First-principles data

Ag16BiMg7O32 in I-4, no spin | DFT (r2SCAN) | volume 11.7 Å3/atom
Gd$_{2}$Te$_{5}$ in Cmcm, #63 | DFT (r2SCAN) | volume 30.6 Å3/atom
Ag$_{3}$Hg$_{2}$In$_{3}$Te$_{8}$ in P$\bar{4}$, #81 | DFT (r2SCAN) | clamped-ion permittivity ε$_{∞}$ computed with the r2SCAN functional 11.48
Pt$_{3}$Ge$_{2}$ in Cmcm, #63 | DFT (r2SCAN) | shear modulus 54 GPa | elastic modulus (E) 149 GPa
TlY3Te2 in Immm | hybrid DFT (HSE06) | calculated energy band gap 0.00 eV
La$_{3}$Pt$_{4}$In$_{7}$ (20$\bar{1}$) surface in C2/m, #12 | DFT (r2SCAN) | E$_{vac}$ − E$_{F}$ 3.90 eV
tetragonal intermetallic CeCu4Al8 in I4/mmm, No. 139 | r2SCAN+rVV10 | maximum atomic magnetic moment μ$_{max}$ 0.89 μB | spontaneous magnetization 0.00 T | absolute spin polarisation at the Fermi level 0.00 % | min(E$_{non}$-FM) − E$_{FM}$ -4 meV per magnetic atom
Zr$_{3}$Sb in Pm$\bar{3}$n, #223 | r2SCAN+rVV10 | volume 21.9 Å3/atom
ZnGaPS (01$\bar{1}$8) surface in R3m, #160 | DFT (r2SCAN) | surface energy per unit area 0.72 J/m2
MgHgSn$_{2}$P$_{4}$ (110) surface in I$\bar{4}$, #82 | r2SCAN+rVV10 | surface energy per unit area 0.82 J/m2
wolframite-type ScTaO$_{4}$ in P2/c, #13, magnesium at the scandium position (Mg$_{\mathrm{Sc}}$) | r2SCAN, against HSE06's band edges | E$_{A}$ − E$_{V}$ 1.03 eV
Hf$_{2}$N in P$\bar{3}$m1, #164 | DFT (r2SCAN) | crystallographic density D$_{x}$ 13.25 g cm⁻³ | cohesive energy (E$_{coh}$) 7.20 eV per atom | density of states at the Fermi energy 0.709 per eV per atom